ordered W0.5Mo0.5Ge, film, in (11-20) orientation,, thickness of about 10 Å, with substitution of the outermost Ge by As
functional: hybrid DFT (HSE06)
density of electronic states g(E) within roughly 0.2 eV on either side of the Fermi level: 0.416 states/eV per atom

TaNb2Mo3(100) surface (space group No. 35), 9.6 Å thin film
functional: hybrid DFT (HSE06)
density of electronic states g(E) within roughly 0.2 eV on either side of the Fermi level: 0.806 states/eV per atom

Rh5Pt3(110) surface (space group No. 123), 3.8 Å thin film
functional: DFT (r2SCAN)
density of electronic states g(E) within roughly 0.2 eV on either side of the Fermi level: 1.778 states/eV per atom

Zr2AlSi2(100) surface (space group No. 71), 5.8 Å thin film
functional: hybrid DFT (HSE06)
density of electronic states g(E) within roughly 0.2 eV on either side of the Fermi level: 0.507 states/eV per atom